ZrTaGe₂ in Pmm2, no. 25 by PBE -> density of states within about 0.2 eV of the Fermi level 0.480 states/eV per atom
Cr₃MnSe₄ in P2/m, no. 10 by r2SCAN -> density of states within about 0.2 eV of the Fermi level 0.717 states/eV per atom, spin polarisation near the Fermi level -21.47 %, largest spin moment on one atom 4.041 μB